Computed values

formula	space group	method	result
Hf-Mn-Ga compound HfMnGa2	P4/mmm	r2SCAN meta-GGA	closest Hf–Ga contact distance 2.83 angstrom; closest Mn–Ga contact distance 2.83 angstrom
titanium aluminum antimonide Ti5AlSb2	I4/mcm	r2SCAN meta-GGA	NN Al–Al separation 2.60 angstrom; NN Ti–Ti separation 2.60 angstrom; closest Ti–Al contact distance 2.74 angstrom; closest Ti–Sb contact distance 2.74 angstrom
Ta-Nb-Mo-Co compound TaNb2MoCo2	Fmm2	r2SCAN meta-GGA	NN Co–Co separation 2.46 angstrom; closest Mo–Co contact distance 2.58 angstrom; closest Nb–Co contact distance 2.58 angstrom; closest Ta–Co contact distance 2.59 angstrom
VMnRuAl	F-43m	r2SCAN meta-GGA	closest Mn–Al contact distance 2.56 angstrom; closest V–Mn contact distance 2.56 angstrom; closest V–Ru contact distance 2.56 angstrom
iron bismuth antimonide Fe4BiSb12	Im-3	r2SCAN meta-GGA	closest Fe–Sb contact distance 2.60 angstrom; closest Bi–Sb contact distance 3.45 angstrom
La3ScSe6	Cmc21	r2SCAN+rVV10	closest Sc–Se contact distance 2.53 angstrom; closest La–Se contact distance 2.94 angstrom
Cs8Sb2Po	Immm	r2SCAN+rVV10	closest Cs–Sb contact distance 3.85 angstrom; closest Cs–Po contact distance 3.86 angstrom; NN Cs–Cs separation 3.89 angstrom
Y-Mg-Au compound Y3Mg2Au4	Amm2	r2SCAN meta-GGA	closest Mg–Au contact distance 2.69 angstrom; NN Au–Au separation 2.97 angstrom; closest Y–Au contact distance 3.05 angstrom